the aqueous species Ga(C₆H₆O₇)(H₂O)₄⁺ (octahedral, singlet, ligand bound by 1 alcohol O and 1 carboxyl O, protonated at carboxyl O ×2; ligand, in any protonation state: citrate) was studied in ωB97M-V/SMD//B3LYP-D4 with 12 explicit outer waters, where its total IAO charge on the outer water molecules equals 0.56 e.
Within ωB97M-V/SMD//B3LYP-D4 with 12 explicit outer waters, SiF(OH)₄⁻ (aq) (trigonal bipyramid, spin singlet) is found to have a total IAO charge on the outer water molecules of -0.16 e.
[La(NH₂OH)(H₂O)₇]³⁺(aq) (dodecahedral, singlet, ligand bound by 1 O on N, protonated at amine N; ligand, in any protonation state: hydroxylamine) was studied in ωB97M-V/SMD//B3LYP-D4 with 12 explicit outer waters, where its total IAO charge on the outer water molecules equals 0.63 e.
aqueous [In(C5H7O2)(OH)(H2O)3]⁺ (octahedral, singlet, ligand bound by 2 carbonyl O; ligand, in any protonation state: acetylacetonate) was studied in ωB97M-V/SMD//B3LYP-D4 with 12 explicit outer waters, where its total IAO charge on the outer water molecules equals 0.22 e.
aqueous [Sn(C2H4NO2)(H2O)2]⁺ (seesaw, singlet, ligand bound by 1 amine N and 1 carboxyl O; ligand, in any protonation state: glycinate) was studied in ωB97M-V/SMD//B3LYP-D4 with 12 explicit outer waters, where its total IAO charge on the outer water molecules equals 0.24 e.
Co(C₂O₄)(OH)(H₂O)₃⁻ (aq) (octahedral, quartet, ligand bound by 2 carboxyl O; ligand, in any protonation state: oxalate) was studied in ωB97M-V/SMD//B3LYP-D4 with 12 explicit outer waters, where its total IAO charge on the outer water molecules equals -0.22 e.
Within ωB97M-V/SMD//B3LYP-D4 with 12 explicit outer waters, [VCl(H₂O)₅]²⁺(aq) (octahedral, spin multiplicity 3) is found to have a total IAO charge on the outer water molecules of 0.78 e.
In(C₃H₂O₄)₂(H₂O)₂⁻ (aq) (octahedral, singlet, ligand bound by 4 carboxyl O; ligand, in any protonation state: malonate) was studied in ωB97M-V/SMD//B3LYP-D4 with 12 explicit outer waters, where its total IAO charge on the outer water molecules equals -0.08 e.
[Pb(H₂O)₆]²⁺(aq) (pentagonal pyramidal, singlet) was studied in ωB97M-V/SMD//B3LYP-D4 with 12 explicit outer waters, where its total IAO charge on the outer water molecules equals 0.38 e.
aqueous [VO(HO2)(O2)(H2O)2] (pentagonal bipyramidal, singlet, ligand bound by 3 O and 1 OH, protonated at coordinated O; ligand, in any protonation state: peroxide) was studied in ωB97M-V/SMD//B3LYP-D4 with 12 explicit outer waters (remark: a species may have a lower form), where its total IAO charge on the outer water molecules equals 0.29 e.
Within ωB97M-V/SMD//B3LYP-D4 with 12 explicit outer waters, aqueous [Ni(NH2OH)(H2O)5]²⁺ (octahedral, triplet, ligand bound by 1 amine N, protonated at O on N; ligand, in any protonation state: hydroxylamine) is found to have a total IAO charge on the outer water molecules of 0.43 e.
Within ωB97M-V/SMD//B3LYP-D4 with 12 explicit outer waters, the aqueous species Co(NH₃)₃(OH)⁺ (tetrahedral, quartet) is found to have a total IAO charge on the outer water molecules of -0.02 e.
Within ωB97M-V/SMD//B3LYP-D4 with 12 explicit outer waters, [Zn(C₄H₂O₄)(H₂O)₅] in aqueous solution (octahedral, singlet, ligand bound by 1 carboxyl O; ligand, in any protonation state: maleate) is found to have a total IAO charge on the outer water molecules of 0.03 e.
the aqueous species CoCl₂(H₂O)₄⁺ (S = 0 state in an octahedral environment) was studied in ωB97M-V/SMD//B3LYP-D4 with 12 explicit outer waters, where its total IAO charge on the outer water molecules equals 0.60 e.
[PtCl(OH)₅]2- in aqueous media (S = 0 state in an octahedral environment) was studied in ωB97M-V/SMD//B3LYP-D4 with 12 explicit outer waters, where its total IAO charge on the outer water molecules equals -0.77 e.
Within ωB97M-V/SMD//B3LYP-D4 with 12 explicit outer waters, WF₇⁻ (aq) (capped octahedral, singlet) is found to have a total IAO charge on the outer water molecules of -0.10 e.